Simulation summary

| Formula | Space group | System | Theory | Remark | Result |
|---|---|---|---|---|---|
| amorphous oxide with a metal composition of In:Ga:Zn = 4:2:3 | - | Zn atom (bonded to 4 O; 2.01 Å from the defect) at an O vacancy holding one H (charge +1; as H on metal; the missing O was bonded to 1 In, 1 Ga and 1 Zn; nearest metals Ga at 2.0 Å, Zn at 2.0 Å, In at 2.2 Å, In at 3.2 Å and In at 3.3 Å) | LAK on r2SCAN geometries | such values missed their lab check; a learned potential made the glass; includes a lasting rearrangement of the glass | electric quadrupole interaction constant C_Q(⁶⁷Zn) 36.9 MHz |
| SiHBr2(a) → SiBr2(a) + H(a) on the Si-terminated (10-12) face of TaSi2 | - | - | rev-vdW-DF2 | this method missed its lab check | ETS − EIS, with the adsorbed reactant as initial state 0.17 eV |
| inward diffusion of C at the Ru(0001) surface | - | 1.7 C atoms/nm², from its most stable site up to 2.15 Å deep to that 2.15 to 4.3 Å deep | rev-vdW-DF2 + harmonic transition-state theory | - | decimal logarithm of the rate constant k in reciprocal seconds at 200 °C -14.0; decimal logarithm of the rate constant k in reciprocal seconds at 300 °C -9.3; decimal logarithm of the rate constant k in reciprocal seconds at 400 °C -6.0 |
| the gas-phase ion-pair formation e⁻ + CoBr(CO) → CoBr⁻ + CO⁺ + e⁻ | - | - | r2SCAN-D4//ωB97X-D3(BJ) | not checked against measurements; a ground state's spin is unsure | reaction threshold energy from thermochemistry at 0 K 14.51 eV |
| amorphous HfO2 film on amorphous SiO2 | - | Hf atom (bonded to 5 O at 1.94 to 2.15 Å; 2.2 Å from the defect's centre; 0.8 Å into the amorphous HfO2 from the interface) at an O vacancy (charge +1; spin moment 1 μB; 2.7 Å into the amorphous HfO2 from the interface) in a stack | r2SCAN ΔSCF on HSE06 geometries | atoms' shifts narrowly missed their lab check; one small model of the interface; the mean of any spin-split line; includes a wider rearrangement of the stack; includes a move of the unpaired electrons, which photoemission may not show; the frozen core made Hf's shifts 21% too large in test molecules | Hf 4f XPS peak shift toward higher binding energy from the average position inside the amorphous HfO2 before the defect is introduced -0.27 eV |
| amorphous In-Ga-O with In:Ga = 1:1 | - | O atom (bonded to 2 In and 1 Ga; to 3 In and 1 Ga without the defect; 3.13 Å from the defect) at an O vacancy (charge 0; the missing O was bonded to 1 In and 2 Ga; nearest metals Ga at 1.4 Å, Ga at 1.6 Å, In at 2.6 Å, In at 3.8 Å and In at 3.9 Å) | r2SCAN | such values missed their lab check; a learned potential made the glass | ¹⁷O C_Q -2.67 MHz; electric field gradient asymmetry parameter 0.82 |
| reaction H2* + Cl* → HCl* + H* on Mo/Si-terminated tetragonal MoSi2(110) | - | - | rev-vdW-DF2 | this method missed its lab check | transition-state energy relative to the separately adsorbed reactants 1.33 eV |
| Cu2O(100) with 5.6 bridging OH per nm² (a model of copper's native oxide) | - | reaction C6H11* + H2O → C6H12O + H* at a full inhibitor layer of 3-hexyne (bound by hexyne + H* → C6H11*; 2.8 per nm²), 1.43 nm² cell, gas at 10 Pa | transition-state theory on HSE06-D3(BJ)//r2SCAN+rVV10 | r2SCAN+rVV10 missed its lab check on layers' densities and losses; a higher saddle may lie on the way; with estimated vibrations | log10 of the rate constant from the adsorbed state in s⁻¹ at 250 °C -10.1 |
| charge-compensated Fe-doped tetragonal Hf0.5Zr0.5O2 (P42/nmc) with Fe on 18.8% of cation sites and vacancies on 4.69% of O sites | - | zero pressure, one Hf13Zr13Fe6O61 SQS | r2SCAN+rVV10 | not checked against measurements; the tetragonal cell is distorted, and is tetragonal only on average | B_VRH 182 GPa; Hill average of the shear modulus, μH 75 GPa |
| PbCuY | P63mc | r²SCAN geometry | HSE06 + Boltzmann transport with a constant mean free path | not checked against measurements | three-axis-averaged transverse orbital Δρ/ρ(0) at Bℓ = 100 T nm (ℓ the mean free path) 1.2 %; three-axis-averaged transverse orbital Δρ/ρ(0) at Bℓ = 1000 T nm (ℓ the mean free path) 82 %; longitudinal Lorentz-force magnetoresistance Δρ/ρ0 (three-axis mean, B × mean free path = 100 T nm) 0.21 %; longitudinal Lorentz-force magnetoresistance Δρ/ρ0 (three-axis mean, B × mean free path = 1000 T nm) 6.8 % |
| clean (110) facet of Mo | - | reaction C6H13* → C6H12 + H* at a full inhibitor layer of hexanethiol (bound by HexSH → C6H13* + S* + ½ H2; 2.6 per nm²), supercell area of 1.54 nm² | rev-vdW-DF2//r2SCAN+rVV10 | r2SCAN+rVV10 missed its lab check on layers' densities and losses | Ea 0.29 eV; reaction energy to the adsorbed products 0.03 eV; overall reaction energy to the desorbed, non-interacting products 1.21 eV; byproduct desorption energy, E_des 1.18 eV |
| clean Si(001)-(2×1) under −3.0% biaxial strain | - | reaction SiH2Cl2(g) → SiHCl2* + H* (dissociative adsorption) at the two atoms of one dimer (bare Si and bare Si), surface supercell of 2.22 nm² | transition-state theory on r2SCAN+rVV10 | this method missed its lab check on barriers | base-10 logarithm of the rate constant (s⁻¹) at 800 °C, with the adsorbed state as the initial state 10.7; base-10 logarithm of the rate constant (s⁻¹) at 1000 °C, with the adsorbed state as the initial state 10.8 |
| interstitial O2 molecule in amorphous In-Ga-Zn oxide (In:Ga:Zn = 1:1:2) | - | charge -2, as a peroxide ion, with O bonded to Zn at 2.01 Å, In at 2.32 Å, and O bonded to Zn at 2.02 Å, Zn at 2.07 Å, Ga at 2.15 Å, In at 2.52 Å | r2SCAN | a learned potential made the glass | r(O–O) 1.497 Å; ω_max of the defect (harmonic, host fixed) 857 cm^-1; mean Bader atomic charge QB of the specified O atoms -0.73 e |
| monoclinic P21/c HfO2 doped with 6.25% Ti on the cation sites | - | in-plane cell vectors of the polar phase's (001) plane scaled by +3% biaxial strain, own orientation of lowest energy, one special quasi-random Hf30Ti2O64 cell | HSE06 on r2SCAN+rVV10 geometries | not checked against measurements | calculated energy gap (counting any defect levels) 4.7 eV |
| amorphous oxide with a metal composition of In:Ga:Zn = 2:1:2 | - | metal with a share of the trapped electrons at interstitial H (charge -1; with two electrons trapped on metals) | HSE06 ΔSCF on r2SCAN geometries | not checked against measurements; a learned potential made the glass; without the cell's charged background, about 0.2 eV higher per unit of positive charge; some sites may ionize in a larger cell; most sites include a lasting rearrangement of the glass; most sites are probably less stable than at charge +1 | Zn 2p core-level shift (CLS) averaged over 9 Zn sites and referenced to the mean Zn binding energy in the defect-free film -0.13 eV; minimum Zn 2p core-level binding-energy shift over 9 Zn sites (relative to the Zn mean in the defect-free film) -0.88 eV; Zn 2p core-level binding energy shift relative to the Zn average in the defect-free film (maximum over 9 sites where the atom is Zn) 0.26 eV |
| Ga2NiY | Cmcm | r²SCAN meta-GGA geometry, axes labelled b, c, a from longest to shortest | HSE06 + Boltzmann transport with a constant mean free path | not checked against measurements | three-axis-averaged transverse orbital Δρ/ρ(0) at Bℓ = 100 T nm (ℓ the mean free path) 1.3 %; three-axis-averaged transverse orbital Δρ/ρ(0) at Bℓ = 1000 T nm (ℓ the mean free path) 26 %; longitudinal Lorentz-force magnetoresistance Δρ/ρ0 (three-axis mean, B × mean free path = 100 T nm) 0.31 %; longitudinal Lorentz-force magnetoresistance Δρ/ρ0 (three-axis mean, B × mean free path = 1000 T nm) 7.4 % |
| In–As bond oxidation in In(OH)2(H2O)-AsH2 (InAs cluster model) by aqueous Cl2 | - | 3 extra explicit H2O, [etchant] = 1 M, multistep oxidation pathway | ωB97M-V/SMD//B3LYP-D4 | this method missed its lab check; the metal has fewer neighbors than in many solids, so may react far more easily than its film; the metal may hold too few waters; ωB97M-V's barriers on metals are below measured ones | overall free-energy barrier ΔG‡ (25 °C, largest climb from the reactants or any earlier minimum) 31.1 kJ mol⁻¹; log10 k (Eyring, per bond, k in s⁻¹, 25 °C, 1 M etchant) 7.3 |
| HfO2 + 18.8 at.% Er (cation basis), orthorhombic Pbca, antipolar, with 4.69% of O sites empty to balance the dopant charge | - | zero pressure, one Hf26Er6O61 SQS | r2SCAN+rVV10 | a more distorted form of the stress-free antipolar phase is lower | volume per cation site 33.92 Å³ |
| second transition state in the aqueous cleavage of the Si-H bond of Si(SiH3)3-H (a cluster model of silicon) by HO2⁻ (keeping its O-O bond) | - | 3 further explicit waters, etchant at 1 mol/L, associative path; at this point: Si-H breaks and H transfer | ωB97M-V/SMD//B3LYP-D4 | - | WBI of the Si–H bond to the leaving group 0.23; IAO partial charge of the central Si 0.43 e; intrinsic atomic orbital (IAO) charge of the departing hydrogen -0.27 e |
| amorphous SiO2 with 4.1×10¹⁴ OH/cm² | - | reaction O-H* + MoO2Cl2 → O-MoO2Cl* + HCl at a full inhibitor layer of acetic acid (bound by AcOH + OH* → C2H3O2* + H2O; 3.4 per nm²), less one molecule per cell,, supercell area of 1.45 nm² | optB88-vdW//r2SCAN+rVV10 | not checked against measurements; one patch of a glass that a learned potential made; the slab has a lower form | reaction energy with the products still adsorbed, referenced to the separated reactants -0.43 eV |
| diamond-cubic Ge | - | interstitial carbon (C_i), under the most favourable growth conditions for the dopant, Δμ_C = 0 eV relative to the elemental phase | r2SCAN with HSE06 band edges | an unsure finite-size correction; a lower state may be missing; not checked against measurements | formation energy (charge +1, Fermi level at VBM) 4.44 eV; formation energy (charge 0, Fermi level at VBM) 4.79 eV; formation energy (charge -1, Fermi level at VBM) 5.23 eV; formation energy (charge -2, Fermi level at VBM) 6.46 eV; formation energy with the Fermi level at midgap 4.79 eV |
| amorphous oxide with a metal composition of In:Ga:Zn = 1:2:1 | - | O atom (bonded to 2 Ga and 2 Zn; to 2 Ga and 1 Zn without the defect; 2.99 Å from the defect) at an O vacancy (charge 0; the missing O was bonded to 3 Ga; nearest metals Ga at 1.6 Å, Ga at 1.8 Å, Ga at 2.4 Å, Zn at 2.7 Å and Ga at 3.5 Å) | LAK on r2SCAN geometries | such values missed their lab check; a learned potential made the glass | ¹⁷O C_Q -3.86 MHz |
| amorphous Ta2O5 with 4.7×10¹⁴ OH/cm² | - | tetrakis(dimethylamido)hafnium adsorbed on a full inhibitor layer of acetic acid (bound by AcOH + OH* → C2H3O2* + H2O; 3.9 per nm²), supercell area of 1.27 nm² | HSE06-D3(BJ)//r2SCAN+rVV10 | not checked against measurements; one patch of a glass that a learned potential made; the slab has a lower form | energy of molecular adsorption, with negative values meaning bound -1.19 eV |
| MgO | Fm-3m | platinum replacing magnesium (Pt_Mg) | r2SCAN with HSE06 band edges | - | upper limit of the stable charge-state range 2 e; minimum stable charge state -2 e |
| amorphous SiO2 layer between (110)-oriented molybdenum electrodes with an additional 1.8 oxygen atoms per square nanometre | - | added Cl atom (bonded to 3 Mo at 2.44 to 2.62 Å; 2.0 Å into the amorphous SiO2 from the electrode's outer plane) at Cl on O's site (2.0 Å into the amorphous SiO2 from the electrode's outer plane) in a stack | LAK ΔSCF on r2SCAN geometries | atoms' shifts narrowly missed their lab check; one small model of the interface; the stack has a lower, rebuilt form; includes a wider rearrangement of the stack; atoms move off their sites; the oxide's binding energies are probably too high | Cl 2p3/2 binding energy relative to the Fermi level, calibrated to one measured line 198.92 eV |
| gaseous Sn(nacnac)2 | - | nacnac: N,N'-dimethyl-2,4-pentanediiminato | PBE0-D3(BJ) | - | shortest Sn-N bond in the coordination sphere of the central atom 2.198 Å; longest Sn–N distance from central atom to ligand 2.340 Å; IAO charge on the central Sn 0.70 e; Bader charge of the central Sn atom 1.26 e |
| vitreous ZrSiO4 | - | reaction Zr-O + H2O → Zr-OH + H-O of one molecule with one Zr-O bond, for one 2.09 Å Zr–O bond chosen for its low-energy transition state, attacked Zr coordinated by 5 O, leaving O by 3 Zr, Zr–O–Zr angles 98° and 149° to that bond | PBE0-D3(BJ) on r2SCAN+rVV10 geometries | a learned potential made the glass; the attacked bond doesn't fully break | calculated gamma-point energy gap of the simulation cell at the TS geometry 6.22 eV; calculated supercell band gap at Γ in the product state 6.26 eV |
| amorphous Ga-Zn-O with Ga:Zn = 1:5 | - | Zn atom (neighbours O at 2.01, 2.07 and 2.11 Å; H at 1.70 Å; nearest metal Zn at 2.61 Å; 1.7 Å from the defect) at an O vacancy holding one H (charge 0; as H on metal; the missing O was bonded to 4 Zn; nearest metals Zn at 1.7 Å, Zn at 2.1 Å, Zn at 2.2 Å, Zn at 2.7 Å and Ga at 3.2 Å) | HSE06 on r2SCAN geometries | a learned potential made the glass; it may ionize in a larger cell; this form is never the stable one in HSE06 | s-projected atomic spin population (PAW sphere) 0.027 electrons; p contribution to the atom's net spin in its projector augmented-wave (PAW) sphere 0.030 electrons; spin-up minus spin-down d occupation in the atom's PAW sphere 0.011 electrons |
| amorphous InGaZnO4 quenched at 270 K/ps | - | In atom (with a share of the trapped electrons; neighbours O at 2.08, 2.10 and 2.23 Å; nearest metal Zn at 2.66 Å; 1.57 Å from the defect) at an O vacancy holding one H (charge -1; as H on metal; the missing O was bonded to 1 In and 3 Zn; nearest metals In at 1.6 Å, In at 1.8 Å, Zn at 2.0 Å, Zn at 3.6 Å and In at 3.9 Å) | r2SCAN | not checked against measurements; a learned potential made the glass; metals trap two of the electrons, and in HSE06 such forms are almost never as stable as charge +1; includes a lasting rearrangement of the glass; without the cell's charged background, about 0.2 eV higher per unit of positive charge; with the core hole its sign may differ | In 1s binding energy shift in the initial-state approximation, relative to the In mean in the pristine film 0.93 eV; initial-state ΔBE(In 1s) vs. the same atom without the defect 0.83 eV |
| Mg_Al point defect in a-Al2O3 sandwiched by Ru(0001) contacts | - | mixed O/Ru site (3 O, 2 Ru), 2.4 Å from the electrode's outermost plane at interface 1, 10.5×10¹³ cm⁻² | LAK | one site in one model; not checked against measurements | formation energy at the electrode's Fermi level (against hcp Mg and fcc Al) 0.62 eV |
| α-Al2O3 | R-3c | Ni on Al's site, charge +1, atom: O with 1 Ni at 1.88 Å and 3 Al at 1.88 to 2.03 Å, 1.9 Å from the defect | r2SCAN ΔSCF | such values missed their lab check | O 1s BE shift vs. pristine crystal 0.26 eV; O 1s BE shift due to initial-state effects, relative to the perfect lattice 1.22 eV; final-state term of the O 1s CLS (referenced to the defect-free bulk) -0.96 eV |
| a-Si3N4 surface model with NH2 and NH terminations (areal densities of 4.3 and 4.3 nm⁻², respectively) | - | band of the bend of NH bonded to two Si (the 2nd highest in wavenumber of 3 such; 3 modes per cell), simulation cell of 1.2 nm² | PBEsol | such values missed their lab check in r2SCAN+rVV10; one small patch, and a learned potential made the glass | intensity-weighted band centre (harmonic) 1064 cm^-1 |